First-principles data

compound  space group  case  method  remark  result
CaAu2Ge  Cmcm  -  DFT-r2SCAN  -  field gradient Vzz (Au) -14.9 ×10²¹ V/m²; field gradient's asymmetry (Au) 0.31
tetragonal HgRb₂GeO₄  I4̄  -  DFT-r2SCAN  -  field gradient Vzz (Hg) 24.3 ×10²¹ V/m²; field gradient's asymmetry (Hg) 0.00; quadrupole coupling size (Hg) 227 MHz; highest NQR line (Hg) 114 MHz
triclinic LiC₅H₃O₂N₄·2H₂O  P1  -  r²SCAN+rVV10 and r²SCAN  -  electron polaron mass 6.1 m_e
monoclinic RuY₃Si₃  C2/m  -  DFT-r2SCAN  -  plasma frequency 1.60 eV; rms Fermi velocity 2.02 ×10⁵ m/s; resistivity times mean free path 46.8 ×10⁻¹⁶ Ω m²; lowest plasma frequency 1.39 eV; highest plasma frequency 1.79 eV; resistivity times mean free path along best axis 41.4 ×10⁻¹⁶ Ω m²
orthorhombic ZnNi₅Fe₄  Pmmm  -  r²SCAN + SOC  -  magnetic anisotropy constant 0.014 MJ/m³; magnetic anisotropy energy 0.0011 meV per magnetic atom
NbAs(001)/RuGe(100) junction  -  -  r²SCAN+rVV10  -  interface dipole -0.24 eV
Ti5NbCo6  Immm  -  r²SCAN + SOC  -  magnetic anisotropy constant 0.052 MJ/m³; magnetic anisotropy energy 0.0088 meV per magnetic atom; magnetic anisotropy field 0.28 T
monoclinic ordered GeTe₀.₅S₀.₅  P2₁/m  -  r²SCAN + SOC  The undoped crystal's own electrons and holes change the coefficient by 10 μV/K or more up to 10¹⁸ per cm³ at 600 K and up to 10¹⁹ at 900 K, and the second set's often at heavier doping and lower temperature too. Those values hang on the gap, and on giving electrons and holes the same relaxation time. r2SCAN usually makes a gap too narrow. HSE06 gives these bands a gap of 0.83 eV  undoped Seebeck coefficient (best conducting, 300 K) 109 μV/K
cubic Cr₂PdS₄  Fd3̄m  -  DFT-r2SCAN  -  bulk over shear modulus 5.32
hexagonal Cd₃Au  P6₃cm  -  DFT-r2SCAN  -  field gradient Vzz (Au) -7.37 ×10²¹ V/m²; field gradient's asymmetry (Au) 0.06; quadrupole coupling size (Au) 97.5 MHz; highest NQR line (Au) 48.8 MHz
tetragonal Al₃Fe  P4₂/mnm  electrons  HSE06 + SOC  -  highest power factor over relaxation time (300 K) 7.0 ×10¹⁰ W/(m K² s); highest power factor over relaxation time (600 K) 24 ×10¹⁰ W/(m K² s); highest power factor over relaxation time (900 K) 43 ×10¹⁰ W/(m K² s)
tetragonal PtV₂Ge  P4/mmm  -  DFT-r2SCAN  -  energy above hull 34 meV/atom
triclinic AgSn₄P₆O₂₄  P1̄  at 300 K  DFT-r2SCAN  -  frequency below which heat is carried in 100 nm grains (90%) 189 cm-1
PbTi3O7  P21/m  Ti on Pb's site, in the growth that favours it most  r²SCAN with HSE06 band edges  further charges may be stable  formation energy with Fermi level in mid gap 0.08 eV
orthorhombic SnZnLa₂S₅  Cmc2₁  -  r²SCAN + SOC  The undoped crystal's own electrons and holes change the coefficient by 10 μV/K or more up to 10¹⁹ per cm³ at 900 K, and the second set's often at heavier doping and lower temperature too. Those values hang on the gap, and on giving electrons and holes the same relaxation time. r2SCAN usually makes a gap too narrow. HSE06 gives these bands a gap of 1.09 eV  undoped Seebeck coefficient (600 K) -25 μV/K; undoped Seebeck coefficient (900 K) -55 μV/K
orthorhombic NH₄CsF₂  Pnma  holes  HSE06 + SOC  The holes are so heavy that they may hop rather than move in bands, which the calculation assumes  highest power factor over relaxation time (600 K) 9.7 ×10¹⁰ W/(m K² s); highest power factor over relaxation time (900 K) 9.9 ×10¹⁰ W/(m K² s)
monoclinic AuRb₂IBr₆  P2₁/c  -  r²SCAN+rVV10  -  field gradient Vzz (Au) 5.14 ×10²¹ V/m²; field gradient's asymmetry (Au) 0.07
NiFeO3  R3  -  r²SCAN+U  -  rms displacement along one axis at 0 K (Ni) 0.038 Å; rms displacement along one axis at 0 K (Fe) 0.036 Å; rms displacement along one axis at 0 K (O) 0.053 Å
monoclinic IrBa₆Te₂I₃  C2/m  -  r²SCAN+rVV10  -  magnetic moment 0.0 μB per atom
tetragonal AgIrSr₂C  P4/mmm  -  DFT-r2SCAN  -  quadrupole coupling size (Ir) 1771 MHz; highest NQR line (Ir) 886 MHz
GaAl3O6  P-1  interstitial Ga, in the growth that favours it most  r²SCAN with HSE06 band edges  further charges may be stable  formation energy with Fermi level at valence band top (charge +2) -0.73 eV
orthorhombic HgBaK₂As₂  Pmc2₁  -  r²SCAN+rVV10  -  quadrupole coupling size (Hg) 435 MHz; highest NQR line (Hg) 217 MHz
film of BaAu₂P₄(011) on Si(111)  -  -  r²SCAN+rVV10 with HSE06 band edges  this method missed its lab check  valence offset (film less substrate) -0.02 eV; conduction offset (film less substrate) -0.38 eV
Sc2GeO5  C2/c  holes  r²SCAN + SOC  -  highest power factor over relaxation time (300 K) 8.9 ×10¹⁰ W/(m K² s); highest power factor over relaxation time (600 K) 10 ×10¹⁰ W/(m K² s); highest power factor over relaxation time (900 K) 10 ×10¹⁰ W/(m K² s)